Calculated properties

Crystal & Symmetry & System & Method & Result \\
\hline
AlGe2P & R3m & temperature: 300 & Boltzmann equation in PET-MAD, on a structure that the potential relaxed and DFT didn't & share of the lattice thermal conductivity that is tunnelling between modes at 300 K by the Boltzmann equation in a learned potential 0.23 %; share of the heat-carrying phonons' scattering that is by four-phonon collisions at 300 K by the Boltzmann equation in a learned potential 8.9 %; free path beyond which half of the heat is carried at 300 K by the Boltzmann equation in a learned potential 145.9 nm; lattice thermal conductivity along a at 300 K by the Boltzmann equation in a learned potential 47.65 W/(m K); lattice thermal conductivity along b at 300 K by the Boltzmann equation in a learned potential 47.65 W/(m K); lattice thermal conductivity along c at 300 K by the Boltzmann equation in a learned potential 34.49 W/(m K) \\
Li5Zn2Ni3In5O15 & Cm & - & r2SCAN & volume 10.7 Å³/atom \\